DFT results

Crystal, Space group, Case, Theory, Remark, Defect formation energy [eV]
ordered Sn0.25Ge0.375Si0.375, P1, "neutral Si vacancy (V(Si)) (site 3 of 3), 32-atom cell, from the pure elements", PET-OMat-S (machine-learned potential), -, 1.66
WGeSi, C2/m, "neutral W vacancy (V(W)), 36-atom cell, from the pure elements", GGA-PBE, doubtful: it includes the strain energy of another functional's geometry, 1.95
ordered NbS1.5Te0.5, P3m1, "neutral Te vacancy (V(Te)), 24-atom cell, from the pure elements", optB88-vdW, doubtful: it includes the strain energy of another functional's geometry, 0.75
Mg10InAs, Amm2, "neutral As-on-Mg antisite (site 3 of 7), 36-atom cell, from the pure elements", r²SCAN, doubtful: it includes the strain energy of another functional's geometry, -0.74
SnGeSi10, Cm, "neutral Si vacancy (V(Si)) (site 8 of 10), 36-atom cell, from the pure elements", PET-OMAD-S (machine-learned potential), -, 3.10
HfZrSe4, P-3m1, "neutral H interstitial, 24-atom cell, from the pure elements", PET-OMat-S (machine-learned potential), doubtful: it includes the strain energy of another functional's geometry, 0.91
ordered Sn0.25Si0.25Ge0.5, P1, "neutral antisite Sn on the Ge sublattice (Sn(Ge)) (site 2 of 4), 32-atom cell, from the pure elements", GGA-PBE, -, 0.33
SnSiGeO6, P1, "neutral H in an interstitial position (H(i)), 27-atom cell, from the pure elements", SevenNet-0 (machine-learned potential), -, -0.32
TlGaSSe, -, "neutral Se vacancy in a sheet, 36-atom cell, from the pure elements", PET-MAD-S 1.6 (machine-learned potential), -, 0.80
ordered Ga0.5Al0.5P0.5Sb0.5, Cm, "neutral antisite Al on the Ga sublattice (Al(Ga)), under -1.5% of biaxial strain in the (10-10) plane (on the ordered crystal's own axes), 36-atom cell, from the pure elements", DFT-LDA, doubtful: it includes the strain energy of another functional's geometry, -0.06
niobium dioxide, -, "neutral O vacancy (V(O)) in a sheet, under +1% of biaxial strain in its plane, 36-atom cell, Nb-rich", r²SCAN, doubtful: it includes the strain energy of another functional's geometry, -0.74
PbSnO2, I-4m2, "neutral Pb vacancy (V(Pb)), 32-atom cell, from the pure elements", r2SCAN+rVV10, -, 2.64
BaTiO3, Pm, "neutral Li interstitial, 30-atom cell, from the pure elements", MACE-MPA-0 (machine-learned potential), -, 0.20
cubic SrTiO3, Pm-3m, "neutral Ti-on-Sr antisite, 40-atom cell, from the pure elements", revPBE, doubtful: it includes the strain energy of another functional's geometry, 4.39
ordered W0.5Mo0.5SSe, P-6m2, "neutral W vacancy (V(W)), 24-atom cell, from the pure elements", MACE-MPA-0+D3(BJ) (machine-learned potential), -, 4.48
beta-Si3N4, P63/m, "neutral N vacancy (site 2 of 2), 42-atom cell, Si-rich", GGA-PBEsol, -, 3.46
TiTa2NbAl12, Pmmm, "neutral Al vacancy (V(Al)) (site 5 of 6), 32-atom cell, from the pure elements", SCAN, doubtful: it includes the strain energy of another functional's geometry, 2.54
ordered Mg0.8Zn0.2O, I4/m, "neutral Mg vacancy (V(Mg)), 40-atom cell, from the pure elements", GGA-PBEsol, -, 7.74
PbGe11, P3m1, "neutral Ge vacancy (V(Ge)) (site 3 of 11), 48-atom cell, Ge-rich", GGA-PBEsol, -, -0.10
AuCu3, P-6m2, "neutral Au vacancy (V(Au)), 36-atom cell, Au-rich", GGA-PBEsol, -, 0.30
ordered Sn0.5Ge0.5S0.5Te0.5, R3m, "neutral antisite Ge on the Sn sublattice (Ge(Sn)), 28-atom cell, from the pure elements", PET-OMat-S (machine-learned potential), doubtful: it includes the strain energy of another functional's geometry, 0.38
alpha-gallium(III) oxide, R-3c, "neutral interstitial O (O(i)), 40-atom cell, Ga-rich", PET-OMat-S (machine-learned potential), -, 5.92
Ga2AlAs3, Cm, "neutral Al vacancy (V(Al)), 30-atom cell, from the pure elements", GGA-PBEsol, -, 3.53
L12 LaPd3, -, "neutral interstitial Pd (Pd(i)), 32-atom cell, Pd-rich", WC, doubtful: it includes the strain energy of another functional's geometry, -0.83
ZrSnSe4, -, "neutral Se vacancy (V(Se)) (next to 2 Sn and 1 Zr) in a sheet, 36-atom cell, from the pure elements", PW91, doubtful: it includes the strain energy of another functional's geometry, 0.63
YB6, Pm-3m, "neutral Y vacancy, 28-atom cell, Y-rich", GGA-PBE, -, 2.76
HfNbCN, R3m, "neutral B in an interstitial position (B(i)), 28-atom cell, from the pure elements", MACE-MPA-0 (machine-learned potential), -, 2.73
NbMoN2, Pmm2, "neutral N interstitial, 32-atom cell, from the pure elements", SevenNet-0 (machine-learned potential), "doubtful: the cell, or its vacuum, may be too small for this result", 1.33
ordered Ga0.6Al0.4As, R3m, "neutral As vacancy (V(As)) (site 3 of 5), 40-atom cell, from the pure elements", PBEsol+D3, doubtful: it includes the strain energy of another functional's geometry, 3.37
tungsten disulphide, P63/mmc, "neutral Li in an interstitial position (Li(i)), 24-atom cell, W-rich", MACE-MPA-0+D3(BJ) (machine-learned potential), -, -1.77
MgZnO2, P-4m2, "neutral H interstitial, 32-atom cell, from the pure elements", DFT-LDA, doubtful, 1.50
ordered Ga0.5Al0.5P, P-4m2, "neutral interstitial Ga (Ga(i)), 32-atom cell, from the pure elements", MACE-MPA-0 (machine-learned potential), -, 2.69